Simulation summary

Formula; Case; Functional; Remark; Result
amorphous In-Ga-Zn oxide (In:Ga:Zn = 5:1:6); "Zn atom (bonded to 5 O; 3.93 Å from the defect) at interstitial H (charge -1; as a hydroxyl; nearest metals Zn at 2.4 Å, Ga at 2.5 Å, Zn at 2.6 Å, In at 2.8 Å and In at 3.0 Å)"; LAK on r2SCAN geometries; "such values missed their lab check; a learned potential made the glass; it may ionize in a larger cell; metals trap two of the electrons, and in HSE06 such forms are almost never as stable as charge +1"; zinc-67 quadrupolar coupling C_Q -14.4 MHz
amorphous InGaZnO4; "Zn atom (bonded to 4 O; 3.43 Å from the defect) at interstitial H (charge -1; as a hydroxyl; nearest metals Ga at 2.3 Å, Ga at 2.5 Å, Zn at 2.8 Å, In at 2.9 Å and In at 3.0 Å)"; HSE06 on r2SCAN geometries; "such values missed their lab check; a learned potential made the glass; it may ionize in a larger cell; metals trap two of the electrons, and in HSE06 such forms are almost never as stable as charge +1; includes a lasting rearrangement of the glass"; zinc-67 quadrupolar coupling C_Q 24.0 MHz
a-InGaZnO (In:Ga:Zn = 1:3:2); "Zn atom (bonded to 4 O; to 5 O without the defect; 2.04 Å from the defect) at an O vacancy (charge 0; the missing O was bonded to 1 Ga and 3 Zn; nearest metals Zn at 1.4 Å, Ga at 1.6 Å, Zn at 2.0 Å, Zn at 2.0 Å and Ga at 3.1 Å)"; r2SCAN meta-GGA; "such values missed their lab check; a learned potential made the glass"; "zinc-67 quadrupolar coupling C_Q 24.5 MHz; electric field gradient asymmetry parameter 0.79"
indium zinc oxide (amorphous, 1 In per 3 Zn); "Zn atom (bonded to 4 O; 3.17 Å from the defect) at an O vacancy (charge +2; the missing O was bonded to 2 In and 2 Zn; nearest metals In at 1.6 Å, Zn at 2.8 Å, In at 2.8 Å, Zn at 3.2 Å and Zn at 3.2 Å)"; HSE06 on r2SCAN geometries; "such values missed their lab check; a learned potential made the glass; includes a lasting rearrangement of the glass"; zinc-67 quadrupolar coupling C_Q 28.7 MHz
a-InGaZnO (In:Ga:Zn = 1:1:4); "Zn atom (bonded to 4 O; 2.42 Å from the defect) at interstitial H (charge +1; as a hydroxyl; nearest metals Zn at 2.3 Å, Zn at 2.4 Å, Zn at 2.5 Å, Zn at 2.6 Å and In at 2.7 Å)"; r2SCAN meta-GGA; "such values missed their lab check; a learned potential made the glass"; "zinc-67 quadrupolar coupling C_Q 11.6 MHz; electric field gradient asymmetry parameter 0.30"
a-InGaZnO (In:Ga:Zn = 2:2:1); "Zn atom (bonded to 5 O; 2.30 Å from the defect) at interstitial H (charge -1; as a hydroxyl; nearest metals Zn at 2.3 Å, Zn at 2.4 Å, Ga at 2.7 Å, Zn at 2.7 Å and Ga at 2.7 Å)"; LAK on r2SCAN geometries; "such values missed their lab check; a learned potential made the glass; the structure isn't a minimum in HSE06; metals trap two of the electrons, and in HSE06 such forms are almost never as stable as charge +1"; zinc-67 quadrupolar coupling C_Q -33.7 MHz
a-InGaZnO (In:Ga:Zn = 5:1:3); Zn atom (bonded to 5 O at 1.98 to 2.30 Å), sample 2, generated by quenching, no defect introduced; r2SCAN with semicore states; "such values missed their lab check; a learned potential made the glass"; zinc-67 quadrupolar coupling C_Q -8.5 MHz
amorphous In-Ga-Zn oxide (In:Ga:Zn = 1:1:2); "Zn atom (neighbours O at 1.89, 1.94, 2.03 and 2.22 Å; nearest metal Ga at 3.22 Å; 2.47 Å from the defect) at interstitial H (charge +1; as a hydroxyl; nearest metals In at 2.5 Å, Zn at 2.5 Å, Zn at 2.5 Å, Ga at 2.9 Å and In at 3.2 Å)"; LAK on r2SCAN geometries; "such values missed their lab check; a learned potential made the glass"; "zinc-67 quadrupolar coupling C_Q 29.8 MHz; electric field gradient asymmetry parameter 0.36"
amorphous In-Ga-Zn oxide (In:Ga:Zn = 1:3:6); "Zn atom (bonded to 4 O; 3.54 Å from the defect) at an O vacancy holding two H (charge 0; as two H on metals; the missing O was bonded to 1 Ga and 3 Zn; nearest metals Ga at 1.9 Å, Zn at 2.0 Å, Zn at 2.0 Å, Zn at 2.3 Å and Ga at 3.4 Å)"; HSE06 on r2SCAN geometries; "such values missed their lab check; a learned potential made the glass"; zinc-67 quadrupolar coupling C_Q 19.6 MHz
amorphous In-Ga-Zn oxide (In:Ga:Zn = 2:1:1); "Zn atom (bonded to 4 O; 3.19 Å from the defect) at an O vacancy holding one H (charge +1; as H on metal; the missing O was bonded to 2 Ga and 1 Zn; nearest metals Ga at 1.9 Å, Zn at 1.9 Å, Ga at 2.4 Å, Ga at 2.4 Å and Ga at 3.4 Å)"; LAK on r2SCAN geometries; "such values missed their lab check; a learned potential made the glass"; zinc-67 quadrupolar coupling C_Q -4.7 MHz